compound & system & functional & remark & quadrupole coupling C_Q of ⁶⁷Zn [MHz] \\
\hline
amorphous oxide of In and Zn in the atomic ratio 1:2 & Zn atom (bonded to 3 O; 3.92 Å from the defect) at an O vacancy (charge 0; the missing O was bonded to 2 In and 2 Zn; nearest metals Zn at 1.5 Å, Zn at 1.6 Å, In at 2.3 Å, In at 2.6 Å and Zn at 2.9 Å) & LAK on r2SCAN geometries & such values missed their lab check; a learned potential made the glass & 52.8 \\
amorphous oxide of Ga and Zn in the atomic ratio 1:5 & Zn atom (bonded to 4 O; to 5 O without the defect; 3.90 Å from the defect) at interstitial H (charge -1; as a hydroxyl; nearest metals Zn at 2.3 Å, Zn at 2.4 Å, Zn at 2.5 Å, Ga at 2.5 Å and Zn at 2.7 Å) & HSE06 on r2SCAN geometries & such values missed their lab check; a learned potential made the glass; metals trap two of the electrons, and in HSE06 such forms are almost never as stable as charge +1; includes a lasting rearrangement of the glass & -18.4 \\